CuO in P6$_3$/mmc, ε$_{biax}$ = +3% in the (0001) plane by PBE+D3(BJ) => elastic strain energy 28.38 meV atom⁻¹, average in-plane stress (σ$_{xx}$ + σ$_{yy}$)/2 (tensile > 0) 10.76 GPa
Ga$_3$B$_2$N$_5$ in I$\bar{4}$m2, +4.5% shear deformation between [001] and [110] by SevenNet-l3i5 (machine-learned potential) => elastic strain energy 8.770 meV atom⁻¹, shearing stress 6.800 GPa
L12 Pd$_3$Fe in Pm$\bar{3}$m, (001) biaxial strain, ε$_∥$ = +2.4%, ε$_⊥$ = 0 by MEAM (force field) => elastic strain energy 17.63 meV atom⁻¹, average in-plane stress (σ$_{xx}$ + σ$_{yy}$)/2 (tensile > 0) 7.744 GPa
wurtzite InN, ε$_{biax}$ = +2.4% in the (0001) plane by GFN1-xTB (tight binding) => elastic strain energy 8.064 meV atom⁻¹, average in-plane stress (σ$_{xx}$ + σ$_{yy}$)/2 (tensile > 0) 3.014 GPa